First-principles data

According to HSE06 hybrid DFT, C₂CdN₄Zn in R-3m (1/1 SL) has an onset of strong absorption (10 per μm) of 5.216 eV, a reflectance at 589 nm of 12.52 %, a refractive index at 589 nm of 2.095, an extinction coefficient at 589 nm of 0.000, a refractive index at 193 nm of 2.161 and an extinction coefficient at 193 nm of 1.381.
According to MS2, LaScAl2O6 in P4/mmm (1 + 1 superlattice) (remark: doubtful: it includes the strain energy of another functional's geometry) has a formation energy of -3.16 eV per atom.